DFT results

## Th3Cs4O8 (space group #166)
DFT (r2SCAN) results
volume: 22.9 Å³ per atom

## CdPtPd2 (space group #123)
DFT (r2SCAN) results
volume: 15.9 Å³ per atom

## InMg2 (space group #189)
DFT (PBEsol) results
phonon-limited resistivity at 300 K along the best direction: 9.99 μΩ cm
ratio of the highest to the lowest resistivity by direction: 1.39
phonon-limited resistivity at 77 K by Ziman's formula: 2.43 μΩ cm
rise of the phonon-limited resistivity with temperature at 300 K: 0.35 % per K
Drude lifetime of the electrons at 300 K: 10.0 fs
plasma energy in PBEsol: 6.30 eV

## Mo5SiB2 T2 phase
r2SCAN, from the optical spectrum results
plasma energy of the free electrons: 4.79 eV

## InMg3 (space group #194)
DFT (r2SCAN) results
density: 3.51 g/cm³
energy above competing phases: -6 meV/atom
cohesive energy: 1.99 eV/atom
states at Fermi level: 0.43 per eV per atom

## IrCaBaH7 (space group #156), wavelength: 1064
at 1064 nm, PBE carried to HSE06's gap by Miller's rule results
largest phase-matched effective d at 1064 nm: 0.00 pm/V
phase-matched d²/n³ at 1064 nm: 0.00 pm²/V²
powder's d at 1064 nm: 8.80 pm/V
largest d for like polarisations at 1064 nm: 15.38 pm/V

## Sc2AlGe (space group Fm-3m)
DFT (PBEsol) results
volume: 18.7 Å³ per atom

## Ga2Y (space group #191)
r2SCAN+rVV10 results
net magnetic moment: 0.00 μB per atom

## half-Heusler BiPdCe
r2SCAN+rVV10 results
computed least direct gap: 0.48 eV

## TlPd3O4 (space group Fm-3m)
r2SCAN, of the electrons alone, at long wavelengths results
refractive index: 3.270
birefringence: 0.000

## LiOH·H2O (space group C2/m)
the Bethe-Salpeter equation (on r2SCAN's bands) results
binding energy of the lowest singlet exciton by the Bethe-Salpeter equation: 1.388 eV
height of the first bright exciton above the lowest singlet: 0.000 meV
separation of the lowest singlet from the first that isn't dark: 0.000 meV
total oscillator strength of the first bright exciton: 2.15 per nm³
best-polarised oscillator strength of the first bright exciton: 6.4 per nm³
height of the lowest singlet exciton above the lowest triplet: 315.6 meV

## CdNaF3 (space group #161)
a switching path (energies and Berry phases in r2SCAN) results
ideal switching field: 21.4 MV/cm